DFT results

Formula & Symmetry & Case & Functional & Result & measured \\
\hline
monoclinic RuPd3Pt2Si3 & Pm, monoclinic & -1.5% axial strain in the [100] direction & revTPSS & average DOS within approximately ±0.2 eV of the Fermi level 0.404 states/eV per atom & - \\
monoclinic NiWTi2Si4 & Pm, monoclinic & - & r2SCAN & average DOS within approximately ±0.2 eV of the Fermi level 0.433 states/eV per atom & - \\
orthorhombic TaTiSn2O6 & Pmm2, orthorhombic & (001) plane strained biaxially by +2%, remaining dimensions unchanged & optB88-vdW & average DOS within approximately ±0.2 eV of the Fermi level 0.406 states/eV per atom; strain energy 10.88 meV atom⁻¹; average in-plane normal stress (+ tensile, − compressive) 6.137 GPa & - \\
cubic vanadium(III) nitride & Fm-3m, cubic & same cell size and shape as NbN & PBEsol & average DOS within approximately ±0.2 eV of the Fermi level 1.157 states/eV per atom; maximum spin magnetic moment on a single atom 0.346 μ_B & - \\
monoclinic ordered PdNiSi0.5Ge1.5 & Pm, monoclinic & - & PBEsol & average DOS within approximately ±0.2 eV of the Fermi level 0.306 states/eV per atom & - \\
orthorhombic FeMnB2 & Pmc21, orthorhombic & - & RPBE & average DOS within approximately ±0.2 eV of the Fermi level 0.508 states/eV per atom; near-EF spin polarization -55.47 %; maximum spin magnetic moment on a single atom 1.932 μ_B & - \\
trigonal MoNbTaP3 & P3m1, trigonal & -1% isotropic strain within the (0001) plane & PBE & average DOS within approximately ±0.2 eV of the Fermi level 0.385 states/eV per atom & - \\
rhombohedral AlAg & R-3m, rhombohedral & -3% axial strain in the [1-100] direction & TPSS & average DOS within approximately ±0.2 eV of the Fermi level 0.322 states/eV per atom & - \\
Mo & Im-3m & - & PBE & average DOS within approximately ±0.2 eV of the Fermi level 0.636 states/eV per atom; average band velocity magnitude at EF 7.659 10⁵ m/s; isotropic shear modulus μ (Hill approximation) 117.5 GPa; E_VRH 305.8 GPa; elastic stiffness c11 454.1 GPa; elastic stiffness c12 158.5 GPa & shear modulus = 125.6 GPa, Young's modulus = 343 GPa (298 K, wire), C11 = 450 GPa (bcc), C12 = 168 GPa (single crystal, 298 K) \\
Ti4NbN5 & R-3m & -0.8% uniaxial strain along [0001] & r2SCAN & average DOS within approximately ±0.2 eV of the Fermi level 0.432 states/eV per atom; strain energy 0.827 meV atom⁻¹; uniaxial stress (tension positive) -3.081 GPa & - \\
orthorhombic NbTaTiN3 & Imm2, orthorhombic & -0.5% axial strain in the [010] direction & PBE & average DOS within approximately ±0.2 eV of the Fermi level 0.431 states/eV per atom; strain energy 0.613 meV atom⁻¹; uniaxial stress (tension positive) -3.195 GPa & - \\
monoclinic MoMnSi2 & P21, monoclinic & same cell size and shape as MnMoGe2 & revPBE & average DOS within approximately ±0.2 eV of the Fermi level 0.568 states/eV per atom; near-EF spin polarization -5.37 %; maximum spin magnetic moment on a single atom 2.567 μ_B & - \\
SrZn2N2 & P2/m & +1.6% uniaxial strain along [100] & PBEsol & average DOS within approximately ±0.2 eV of the Fermi level 0.211 states/eV per atom; strain energy 0.995 meV atom⁻¹; uniaxial stress (tension positive) 1.489 GPa & - \\
NbTi3C2Si2 & Pmm2 & +1% biaxial strain in the (010) plane, other dimensions held & PBEsol & average DOS within approximately ±0.2 eV of the Fermi level 0.684 states/eV per atom; strain energy 2.946 meV atom⁻¹; average in-plane normal stress (+ tensile, − compressive) 3.486 GPa & - \\
orthorhombic AlCuTi2 & Pmmm, orthorhombic & same cell size and shape as Mn2CuAl & PBEsol & average DOS within approximately ±0.2 eV of the Fermi level 0.956 states/eV per atom; average band velocity magnitude at EF 2.922 10⁵ m/s & - \\
cubic Lu2Sc6CN & Fm-3m, cubic & - & PBE & average DOS within approximately ±0.2 eV of the Fermi level 1.723 states/eV per atom; isotropic shear modulus μ (Hill approximation) 27.49 GPa; E_VRH 73.74 GPa; elastic stiffness c11 108.0 GPa; elastic stiffness c12 62.15 GPa; elastic stiffness c44 31.03 GPa & - \\